DFT results

Fm-3m CaSe(100) on F-43m InP(100) by r²SCAN+rVV10 → interface separation energy 0.871 J m⁻², d_min (film–substrate) 2.95 Å, dipole potential step across the interface -1.03 eV